DFT results

DFT-PBEsol gives the (0 0 1) surface of strontium tellurate (SrTeO4) [C2/c, #15] (4.1 Å film) an ionization energy of 5.82 eV.